DFT-HSE06 predicts that F on Se's site in Cd2ZnSe2S in Cmc21 has a (1+/1-) transition level above the valence band of 1.85 eV and a (1+/1-) transition level below the conduction band of 0.17 eV.